Compound, Case, Functional, Remark, Result
tetragonal-phase (P4mm) PbTiO₃(001) with RuO₂-terminated SrRuO₃(001) top and bottom contacts shorted together, "film of 17 cation layers ending in PbO, SrRuO₃ (cubic perovskite) electrodes matched to the film's in-plane lattice, ideal abrupt monodomain model, Ca substituted for every terminal cation at the top interface", spin-polarized r2SCAN+rVV10 on geometries relaxed without spin, not checked against measurements, E_up − E_down per unit area -0.05 J m-2
a shorted capacitor of tetragonal (P4mm) PbZr0.5Ti0.5O3 (001) between Ag(001) electrodes, "16 cation planes thick, ending in (Zr,Ti)O2 below and PbO above, ordered alloy, fcc Ag strained to fit the film, single domain", r2SCAN+rVV10, not checked against measurements; an interface reacted, E_up − E_down per unit area -1.06 J m-2; top-electrode voltage that equalises the energies of the two polarisation states (to first order) 0.70 V
(0001)-oriented wurtzite Al₀.₆₇Sc₀.₃₃N between short-circuited titanium-terminated TiN(111) electrodes, "8 cation planes thick, ordered alloy with zigzag chains of the rarer cation, rock-salt TiN strained to fit the film, abrupt single-domain model, with 1 N removed and 1 O added for each outermost cation at its top interface", PBEsol with a finer k-mesh on r2SCAN+rVV10 geometries, not checked against measurements; the electrode is strained by up to 5.6%, E_up − E_down per unit area -1.11 J m-2
a shorted capacitor of polar (Pca21) ZrO2 (001) between Ti-ended TiN(111) electrodes, "8 cation planes thick, rock-salt TiN strained to fit the film, abrupt single-domain model, polarization counted from cubic fluorite, with 1/2 O removed and 1/2 N added for each outermost cation at its top interface", r2SCAN+rVV10, not checked against measurements, E_up − E_down per unit area -0.18 J m-2; top-electrode voltage that equalises the energies of the two polarisation states (to first order) 0.21 V
shorted FeCAP made of (001)-oriented Pca21 Hf₀.₅Zr₀.₅O₂ and W(110) electrodes, "8 cation planes thick, ordered alloy, bcc W strained to fit the film, abrupt single-domain model, polarization counted from cubic fluorite, with Sr in place of all the outermost cations and 1 O removed for each outermost cation at its top interface", PBEsol on r2SCAN+rVV10 geometries, not checked against measurements; an energy is sensitive to the k-mesh, E_up − E_down per unit area 0.00 J m-2
ferroelectric orthorhombic (Pca2_1) Hf₀.₅Zr₀.₅O₂(001) sandwiched between short-circuited Si-terminated CoSi₂(001) electrodes, "8 cation planes thick, ordered alloy, fluorite-type CoSi2 strained to fit the film, abrupt single-domain model, polarization counted from cubic fluorite, with 1/2 O removed and 1/2 N added for each outermost cation at its top interface", PBEsol with a finer k-mesh on r2SCAN+rVV10 geometries, not checked against measurements; the electrode is strained by up to 5.1%, E_up − E_down per unit area 0.15 J m-2
metal-ferroelectric-metal stack of (111)-oriented Pca2_1 Hf₀.₅Zr₀.₅O₂ and Ir(111) electrodes at zero bias, "6 cation planes thick, ordered alloy, fcc Ir strained to fit the film, abrupt single-domain model, polarization counted from cubic fluorite, with 1 O removed for each outermost cation at its top interface", PBEsol with a finer k-mesh on r2SCAN+rVV10 geometries, not checked against measurements, E_up − E_down per unit area 0.46 J m-2
"MFM capacitor at V = 0 (film: Pca21 HfO₂ (001), both electrodes: TiN (111) with Ti termination)", "8 cation planes thick, rock-salt TiN strained to fit the film, abrupt single-domain model, polarization counted from cubic fluorite, with 1/2 O added and 1/2 H added for each outermost cation at its top interface", PBEsol with a finer k-mesh on r2SCAN+rVV10 geometries, not checked against measurements, E_up − E_down per unit area -0.34 J m-2